First-principles data

amorphous Si46C25N19H10 at 2.580 g/cm³; r²SCAN+rVV10 (remark: a learned potential made the glass); Young's modulus 200.022 GPa; bond length (mean) 1.894 Å; energy of formation from the elements -0.234 eV per atom; pressure (p) -7.797 GPa
amorphous Si0.649B0.351:H (6 at.% H, 2.066 g/cc); r²SCAN+rVV10 (remark: a learned potential made the glass); Young's modulus 110.080 GPa; CN_avg 4.497; bond length (mean) 2.138 Å; energy of formation from the elements 0.302 eV per atom; pressure (p) -3.858 GPa
amorphous silicon-boron-carbon-nitrogen (27 at.% Si, 18 at.% B, 30 at.% C and 25 at.% N, 2.286 g/cc); r²SCAN+rVV10 (remark: a learned potential made the glass); Young's modulus 185.495 GPa; bond length (mean) 1.726 Å; energy of formation from the elements -0.193 eV per atom; pressure (p) -6.117 GPa
amorphous C51H49 at 1.513 g/cm³; r²SCAN+rVV10 (remark: a learned potential made the glass); Young's modulus 51.443 GPa; CN_avg 3.364; bond length (mean) 1.451 Å; energy of formation from the elements 0.062 eV per atom; pressure (p) 3.850 GPa
amorphous B0.886N0.114:H (21 at.% H, 2.498 g/cc); r²SCAN+rVV10 (remark: a learned potential made the glass); Young's modulus 364.321 GPa; CN_avg 5.640; bond length (mean) 1.721 Å; energy of formation from the elements 0.055 eV per atom; pressure (p) 21.032 GPa
amorphous C:H (26 at.% H, 2.630 g/cc); r²SCAN+rVV10 (remark: a learned potential made the glass); Young's modulus 456.641 GPa; CN_avg 3.612; bond length (mean) 1.504 Å; energy of formation from the elements 0.368 eV per atom; pressure (p) 17.040 GPa
amorphous Si0.183C0.699N0.118:H (7 at.% H, 2.891 g/cc); r²SCAN+rVV10 (remark: a learned potential made the glass); Young's modulus 354.284 GPa; CN_avg 3.541; bond length (mean) 1.635 Å; energy of formation from the elements 0.226 eV per atom; pressure (p) 7.714 GPa
amorphous Si0.292C0.708:H (28 at.% H, 2.037 g/cc); r²SCAN+rVV10 (remark: a learned potential made the glass); Young's modulus 122.829 GPa; CN_avg 3.598; bond length (mean) 1.766 Å; energy of formation from the elements 0.206 eV per atom; pressure (p) -0.452 GPa